* bare Ru(0001), reaction [C2H4S2]H* + Ru(EtCp)2 → [C2H4S2]Ru(EtCp)* + EtCpH (Ru(EtCp)2 = bis(ethylcyclopentadienyl)ruthenium) at a full inhibitor layer of 1,2-ethanedithiol (bound by ethanedithiol → C2H5S2* + ½ H2; 3.2 per nm²), 1.57 nm² cell: rev-vdW-DF2//r²SCAN+rVV10 (remark: not checked against measurements; other bonds change too) ΔE_rxn (separated reactants → separated products) -1.30 eV
* elementary step C2H5* → CH3CH* + H* on the Si-terminated (011) surface of MnP-type RhSi (axes b < a < c): rev-vdW-DF2 (remark: not checked against measurements) reaction energy with each species adsorbed separately 0.71 eV
* bare Co(0001), reaction AlMe2(OiPr) → AlCH3* + CH3* + C3H7O* (in which further bonds part too; AlMe2(OiPr) = isopropoxodimethylaluminium), 0.84 nm² cell: rev-vdW-DF2//r²SCAN+rVV10 (remark: not checked against measurements; other bonds change too) reaction energy from the separated reactants to the adsorbed products -1.71 eV
* reaction MoCp2* → Mo(Cp)* + (Cp)* on Mo(111): RPBE//rev-vdW-DF2 (remark: this method puts whole depositions too far uphill) reaction energy with each species adsorbed separately -1.24 eV
* non-crystalline Y2Si2O7, reaction Y-O + HF → Y-F + H-O of one molecule with one Y-O bond, one typical reaction site, bond length 2.44 Å, first shell of the attacked Y: 7 O, of the leaving O: 1 Si and 2 Y at 102° and 136° to the bond: r²SCAN on r²SCAN+rVV10 geometries (remark: the same calculation in r2SCAN+rVV10 missed its lab check on reaction energies; a learned potential made the glass; other bonds change too; the search is unsure in glasses with a metal; the molecule falls apart with no barrier) energy of the product minus that of the free molecule plus the empty glass -0.50 eV
* silicon (100)-(2×1) with a single fluorine on each dimer atom, etch step (*Si)GeF3 + *Si-F → *Si + *Si + GeF4(g) (GeF4 leaving, with a neighbour's F; once the site has reacted with 2 F2; Ge in place of the reacting Si atom), 1.18 nm² supercell: HSE06-D3(BJ)//r²SCAN+rVV10 with a ωB97M-V cluster correction (remark: not checked against measurements) surface reaction energy before product desorption 2.20 eV
* the reaction Al(Me-amd)(C2H5)* → Al(C2H5)* + Me-amd* on Al/Co-terminated CoAl(110), Me-amd: N,N'-dimethylacetamidinate: optB88-vdW//rev-vdW-DF2 (remark: this method puts whole depositions too far uphill) reaction energy with each species adsorbed separately -0.06 eV
* the reaction hfac* + NH3* → Hhfac* + NH2* on Ir(111), Hhfac: hexafluoroacetylacetone (enol), hfac: hexafluoroacetylacetonate: r²SCAN+rVV10//rev-vdW-DF2 (remark: not checked against measurements) reaction energy with each species adsorbed separately 0.28 eV
* loss of one H atom from adsorbed CH3CCHCCH3 to the Co/Si-terminated CoSi(100) surface, leaving CH3CCHCCH2* and H*: RPBE//rev-vdW-DF2 (remark: not checked against measurements) reaction energy with each species adsorbed separately -0.11 eV
* H atom transfer from adsorbed CH3CH2CH2 to the Si-terminated (112) surface of tetragonal MoSi2, leaving CH3CH2CH*: RPBE//rev-vdW-DF2 (remark: not checked against measurements) reaction energy with each species adsorbed separately 0.50 eV
* amorphous SiO2 surface with an OH density of 4.1 nm⁻², reaction [C5H13O2Si]* + Ru(chd)(CO)3 → [C5H13O2Si]Ru(chd)(CO)2* + CO (Ru(chd)(CO)3 = tricarbonyl(1,3-cyclohexadiene)ruthenium) at a full inhibitor layer of trimethoxy(propyl)silane (bound by Si(nPr)(OMe)3 + H* → SiC5H13O2* + CH4O; 2.8 per nm²), less one molecule per cell,, surface cell area 1.45 nm²: r²SCAN+rVV10 (remark: not checked against measurements; one patch of a glass that a learned potential made; the separated products may be too high; the slab has a lower form) ΔE_rxn (separated reactants → separated products) 0.97 eV
* 4H-SiC(000-1), otherwise H-terminated, reaction NH2* → NH* + H* (decomposition of an adsorbed fragment; the group's H moves to a surface C atom that is two bonds from its site) at two neighbouring top atoms (C-NH2 and bare C), 0.98 nm² supercell: RPBE//r²SCAN+rVV10 (remark: not checked against measurements) reaction energy (ΔE_rxn) -0.38 eV
* cyclo[CH(SiI3)CHCHCHCH]* to cyclo[CH(SiI2)CHCHCHCH]* + I* over Ni-terminated δ-Ni2Si(100) (axes b < a < c): r²SCAN+rVV10//rev-vdW-DF2 (remark: not checked against measurements) reaction energy with each species adsorbed separately -2.62 eV
* the reaction Ti(NH3)I2* → TiI2* + NH3* on N/Ti-terminated TiN(100): r²SCAN+rVV10//rev-vdW-DF2 (remark: this method puts whole depositions too far uphill) reaction energy with each species adsorbed separately 0.11 eV
* Si0.5Ge0.5(100) 2×1 with a single Cl bonded to each dimer atom, etch step (*Ge)GeCl3 → *GeCl + GeCl2(g) (GeCl2 leaving; once the site has reacted with 2 Cl2), initial bond lengths of one Ge at the site: Ge–Cl 2.17, 2.17 and 2.18 Å, Ge–Ge 2.57 Å, 1.22 nm² surface cell: HSE06-D3(BJ)//r²SCAN+rVV10 with a ωB97M-V cluster correction (remark: not checked against measurements; includes the strain of a crowded layer; one random arrangement of the alloy) surface reaction energy before product desorption -0.31 eV
* reaction AlI* → Al* + I* on Al-terminated γ-TiAl(110): r²SCAN+rVV10//rev-vdW-DF2 (remark: this method puts whole depositions too far uphill; the slab's lower magnetic state isn't used) reaction energy with each species adsorbed separately 0.89 eV
* hydrogenated amorphous silicon nitride (a-SiN:H, 20 at.% H, Si44N62H26 supercell), reaction Si-H + H2 → Si-H + H2 of one molecule with one Si-H bond, lowest value found among bonds of this type: r²SCAN on r²SCAN+rVV10 geometries (remark: the same calculation in r2SCAN+rVV10 missed its lab check on reaction energies; the glass is a bond-switching model; an exchange, so it measures only a rearrangement of the glass) reaction energy ΔE (from the isolated molecule and bare glass, byproduct released as gas, negative if favorable) 0.00 eV
* reaction Al(N(CH3)2)2(iPr-amd)* → Al(N(CH3)2)2* + iPr-amd* on Al-terminated θ-CuAl2(001), iPr-amd: N,N'-diisopropylacetamidinate: RPBE//rev-vdW-DF2 (remark: this method puts whole depositions too far uphill) reaction energy with each species adsorbed separately -0.38 eV
* reaction P2* → 2 P* on Si-terminated C54-TiSi2(111): RPBE//rev-vdW-DF2 (remark: not checked against measurements) reaction energy with each species adsorbed separately -0.20 eV
* the reaction SiF* + H* → HF* + Si* on Ni/Si-terminated NiSi(111): r²SCAN+rVV10//rev-vdW-DF2 (remark: not checked against measurements) reaction energy with each species adsorbed separately 1.97 eV
* a-Si3N4 slab terminated by NH2 (4.3 nm⁻²) and NH (4.3 nm⁻²), reaction N-H* + ZrCp(NMe2)3 → N-Zr(C5H5)(NMe2)2* + HNMe2 (ZrCp(NMe2)3 = (cyclopentadienyl)tris(dimethylamido)zirconium), surface cell area 1.16 nm²: optB88-vdW//r²SCAN+rVV10 (remark: not checked against measurements; its edge-sharing tetrahedra may be unusually reactive; one patch of a glass that a learned potential made; the slab has a lower form) reaction energy from the separated reactants to the adsorbed products -1.22 eV, ΔE_rxn (separated reactants → separated products) -0.95 eV, desorption energy E_des of the gas-phase product 0.27 eV
* phosphorus-doped oxide (PSG) with 1 P per 8 Si (Si32P4O74 cell), reaction Si-O + HCl → Si-Cl + H-O of one molecule with one Si-O bond, one scissile bond of 1.63 Å selected for a low-lying transition state, with 4 O around the target Si and 2 Si around the leaving O, whose other bond is at 127° to it: PBE0-D3(BJ) on r²SCAN+rVV10 geometries (remark: the same calculation in r2SCAN+rVV10 missed its lab check on reaction energies; the glass is a bond-switching model) energy of the product minus that of the free molecule plus the empty glass 0.19 eV
* the reaction CH* → C* + H* on Si-terminated PtSi(011) (axes b < a < c): r²SCAN+rVV10//rev-vdW-DF2 (remark: not checked against measurements; the surface itself rearranges) reaction energy with each species adsorbed separately 0.61 eV
* GaN(0001) with H background coverage around the reaction site, reaction OH* + H* → H2O(g) (recombinative desorption) at two neighbouring top atoms (Ga-OH and Ga-H), θ_H = 0.75 ML, cell area 1.05 nm²: RPBE//r²SCAN+rVV10 (remark: not checked against measurements) reaction energy ΔE_r to the isolated products 2.16 eV, ΔE_rxn (adsorbed products, before desorption) 1.42 eV, desorption energy E_des (gaseous product) 0.75 eV